{"compound": "MoSi2", "space_group": "I4/mmm", "system": "Mg migration by the vacancy mechanism, on Si's site, paired with a vacancy of Si", "method": "r2SCAN meta-GGA", "Bader charge on Mg at the saddle point [e]": 1.58, "μ(Mg) at the transition state [μ_B]": 0, "defect relaxation volume in the saddle-point configuration [Å^3]": 4.6, "minimum Mg-Si distance at the transition state [Å]": 2.58, "minimum Mg-Mo distance at the transition state [Å]": 2.69}
{"compound": "Pd₂Si (palladium silicide)", "space_group": "P-62m, No. 189", "system": "Mgᵢ defect", "method": "r2SCAN meta-GGA", "QTAIM atomic charge q(Mg) [e]": 1.59, "local magnetic moment on Mg [μ_B]": 0, "trace of the relaxation volume tensor [Å^3]": 18.6, "nearest Mg–Pd separation [Å]": 2.51, "nearest Mg–Si separation [Å]": 2.75}
{"compound": "wurtzite aluminum nitride", "system": "B_Al–Mg_Al pair, charge -1, atom: Mg with 4 N at 2.01 to 2.07 Å, part of the defect", "method": "r2SCAN meta-GGA", "ground-state q_Bader(Mg) [e]": 1.61}
{"compound": "Mo3Al", "space_group": "Pm-3n", "system": "Mg on Al's site", "method": "r2SCAN meta-GGA", "QTAIM atomic charge q(Mg) [e]": 1.54, "local magnetic moment on Mg [μ_B]": 0, "trace of the relaxation volume tensor [Å^3]": 2.1, "nearest Mg–Mo separation [Å]": 2.79}
{"compound": "RuTi", "space_group": "Pm-3m, No. 221", "system": "vacancy-assisted Mg migration, on Ti's site, paired with a vacancy of Ti", "method": "r2SCAN meta-GGA", "Bader charge on Mg at the saddle point [e]": 1.58, "μ(Mg) at the transition state [μ_B]": 0, "defect relaxation volume in the saddle-point configuration [Å^3]": 0.0, "minimum Mg-Ru distance at the transition state [Å]": 2.69, "minimum Mg-Ti distance at the transition state [Å]": 3.01}
{"compound": "hexagonal gallium(III) nitride", "system": "Mg_Ga–Sc_Ga pair, charge -1, atom: Mg with 4 N at 2.03 Å, part of the defect", "method": "r2SCAN meta-GGA", "ground-state q_Bader(Mg) [e]": 1.62}
{"compound": "bixbyite indium(III) oxide", "space_group": "Ia-3, No. 206", "system": "Mg_In–Zr_In pair, charge 0, on the In site with 6 O at 2.18 Å and the In site with 6 O at 2.13 to 2.23 Å, atom: Mg with 6 O at 2.11 to 2.23 Å, part of the defect", "method": "r2SCAN meta-GGA", "ground-state q_Bader(Mg) [e]": 1.70}